Compound  Symmetry  System  Functional  Remark  Result
tiemannite (mercury selenide)  -  Cl substitutional on Se (Cl_Se), 1 of 16 replaced  r²SCAN  doubtful  substitution energy E_sub -0.33 eV
BiSbTe3  -  two-dimensional (2D) nanosheet  HSE  doubtful  conduction band minimum below the vacuum level 4.26 eV
PtCoSi2(001) surface  P21  9.6 Å thick layer  GGA-PBE  -  E_vac − EF 5.00 eV
ZrHf3O8  Cmmm  -  MACE-MPA-0 (machine-learned potential)  -  ΔEf -3.65 eV/atom
ordered Hf0.25Zr0.75O2  P1  -  r²SCAN  -  calculated energy gap 4.20 eV
ordered PdSn0.5Ge0.5(100) surface  Pmn21  7.1 Å thick layer  LDA  -  surface energy per unit area 1.38 J/m2
Rb2SnO2  P212121  (100) surface, 5.9 Å film  r²SCAN+D3(BJ)  -  conduction band minimum below the vacuum level 0.64 eV
NbTa2HfO8  Imm2  -  GGA-PBE  -  volume 12.2 A^3/atom
In2Y3N5(11-20) surface  R-3m  3.4 Å thick layer  GGA-PBE  -  surface energy per unit area 1.41 J/m2
ordered NbAs0.25P0.75  C2  neutral As-on-Nb antisite (As_Nb) (site 2 of 3), 32-atom supercell  GGA-PBE  -  electronic density of states near the Fermi level (within about 0.4 eV) 0.377 states/eV per atom
ordered Ga1.5Al0.5O3  R3  -  GGA-PBE  -  ΔEf -2.11 eV/atom
zinc-blende gallium bismuthide  -  -  PBEsol+D3  -  electronic density of states near the Fermi level (within about 0.4 eV) 0.102 states/eV per atom
Co2SrAs2  I4/mmm  Ni substitutional on Co (Ni_Co), 1 of 10 replaced  GGA-PBE  -  electronic density of states near the Fermi level (within about 0.4 eV) 0.724 states/eV per atom; spin polarisation near the Fermi level 9.72 %; cell spin magnetic moment 5.947 Bohr magnetons; max. atomic spin moment ms 0.671 Bohr magnetons
BiCo4Zr4Sb3  P-43m  -  GGA-PBE  doubtful  ε∞ (isotropic average) 19.14; polarization-averaged long-wavelength refractive index 4.375
CdAgLi2  F-43m  -  GGA-PBEsol  -  ΔEf -0.23 eV/atom
NiPO3  C2/m  two-dimensional (2D) nanosheet, 2-layer  rev-vdW-DF2  not the ground state  IP 7.29 eV